With DFT-PBEsol, we obtain for Zn₃Hf (space group Pm-3m, no. 221) a density of states within about 0.2 eV of the Fermi level of 0.592 states/eV per atom, a mean Fermi velocity of 4.950 10⁵ m/s, a shear modulus (Hill average) of 50.29 GPa, a Young's modulus (Hill average) of 131.9 GPa, an elastic constant C11 of 148.4 GPa and an elastic constant C12 of 101.2 GPa.
With hybrid DFT (HSE06), we obtain for Ir₅Cr (space group Cmmm, no. 65) a density of states within about 0.2 eV of the Fermi level of 0.583 states/eV per atom, a spin polarisation near the Fermi level of 25.33 % and a largest spin moment on one atom of 2.977 μB.
Calculations on Y2LuGaN (space group P4/mmm) with r2SCAN+SOC yield a density of states within about 0.2 eV of the Fermi level of 0.375 states/eV per atom.
Calculations on Au₅Mn (space group Cmmm, no. 65) (in the unit cell of MnPd₅) with DFT (r2SCAN) yield a density of states within about 0.2 eV of the Fermi level of 0.327 states/eV per atom, a spin polarisation near the Fermi level of -18.86 % and a largest spin moment on one atom of 4.216 μB.
Calculations on Ir₅Ti (space group Cmmm, no. 65) with DFT-PBEsol yield a density of states within about 0.2 eV of the Fermi level of 0.809 states/eV per atom, a shear modulus (Hill average) of 210.7 GPa, a Young's modulus (Hill average) of 524.7 GPa, a Poisson's ratio (Hill average) of 0.245, a longitudinal speed of sound in a polycrystal of 5.611 km/s and a transverse speed of sound in a polycrystal of 3.261 km/s.
Calculations on Pt2Si (space group I4/mmm) (+2.4% biaxial strain in the (100) plane) with WC yield a density of states within about 0.2 eV of the Fermi level of 0.250 states/eV per atom and a mean Fermi velocity of 10.78 10⁵ m/s.
With OFR2, we obtain for ZnCu₄Sc (space group F-43m, no. 216) a density of states within about 0.2 eV of the Fermi level of 0.497 states/eV per atom.
Calculations on Zr₃Ta₂ (space group Fmmm, no. 69) with DFT-PBEsol yield a density of states within about 0.2 eV of the Fermi level of 1.555 states/eV per atom, a shear modulus (Hill average) of 21.11 GPa, a Young's modulus (Hill average) of 59.82 GPa, a Poisson's ratio (Hill average) of 0.416, a longitudinal speed of sound in a polycrystal of 3.750 km/s and a transverse speed of sound in a polycrystal of 1.418 km/s.
With DFT (r2SCAN), we obtain for Hf₂CSn MAX phase a density of states within about 0.2 eV of the Fermi level of 0.355 states/eV per atom.
Calculations on Pb₂RuMgO₆ (space group C2/m, no. 12) with DFT (LDA) yield a density of states within about 0.2 eV of the Fermi level of 0.542 states/eV per atom and a largest spin moment on one atom of 0.004 μB.
With DFT-PBEsol, we obtain for GaZr₃ (space group P6₃/mmc, no. 194) a density of states within about 0.2 eV of the Fermi level of 0.901 states/eV per atom.
Calculations on Al₂NiRuTi₂ (space group P-6m2, no. 187) with HSE03 yield a density of states within about 0.2 eV of the Fermi level of 0.563 states/eV per atom.
Calculations on HfTi2Te6 (space group P-31m) (-1% biaxial strain in the (0001) plane) with r2SCAN+rVV10 yield a density of states within about 0.2 eV of the Fermi level of 0.397 states/eV per atom, an energy relative to the unstrained cell of 1.724 meV/atom and a mean in-plane stress, positive in tension of -0.932 GPa.
With rev-vdW-DF2, we obtain for Hf₃SSe₂Te₃ (space group P3m1, no. 156) (-3% (0001) biaxial strain) a density of states within about 0.2 eV of the Fermi level of 0.258 states/eV per atom.
Calculations on VWO2 (space group R-3m) with AM05 yield a density of states within about 0.2 eV of the Fermi level of 0.566 states/eV per atom and a mean Fermi velocity of 3.653 10⁵ m/s.
Calculations on TaWSe2Te2 (space group P3m1) (+0.5% biaxial strain in the (0001) plane) with r2SCAN+rVV10 yield a density of states within about 0.2 eV of the Fermi level of 0.477 states/eV per atom, an energy relative to the unstrained cell of 0.698 meV/atom and a mean in-plane stress, positive in tension of 0.927 GPa.
With DFT-PBEsol, we obtain for Sc2Ag3 (space group I4/mmm) a density of states within about 0.2 eV of the Fermi level of 0.658 states/eV per atom, a shear modulus (Hill average) of 29.06 GPa, a Young's modulus (Hill average) of 79.33 GPa, an elastic constant C11 of 111.9 GPa, an elastic constant C12 of 102.3 GPa and an elastic constant C13 of 78.97 GPa.
With optB86b-vdW, we obtain for NaLiBe2Sb2 (space group P-3m1) (on the lattice of NaLiBe2As2) a density of states within about 0.2 eV of the Fermi level of 0.146 states/eV per atom.
Calculations on Al₄Ba₂Si₃Ge (space group P-4m2, no. 115) with SG4 yield a density of states within about 0.2 eV of the Fermi level of 0.360 states/eV per atom.
Calculations on Hf₄CN₂ (space group I-4m2, no. 119) with rev-vdW-DF2 yield a density of states within about 0.2 eV of the Fermi level of 0.577 states/eV per atom.
Calculations on Sn2SiC (space group P3m1) (+2% uniaxial strain along [0001]) with hybrid DFT (HSE06) yield a density of states within about 0.2 eV of the Fermi level of 0.106 states/eV per atom, an energy relative to the unstrained cell of 4.949 meV/atom and a uniaxial stress, positive in tension of 3.737 GPa.
Calculations on Al₃ZrHf₂ (space group Cmmm, no. 65) (in the unit cell of Hf₂ZrIn₃) with r2SCAN+rVV10 yield a density of states within about 0.2 eV of the Fermi level of 0.701 states/eV per atom.
With DFT-PBEsol, we obtain for FeMnSi₈ (space group Cmmm, no. 65) a density of states within about 0.2 eV of the Fermi level of 0.482 states/eV per atom and a spin polarisation near the Fermi level of -10.63 %.
With DFT (LDA), we obtain for CuIr₂Hf (space group I4/mmm, no. 139) (in the unit cell of TaIr₂Cu) a density of states within about 0.2 eV of the Fermi level of 0.664 states/eV per atom and a mean Fermi velocity of 4.256 10⁵ m/s.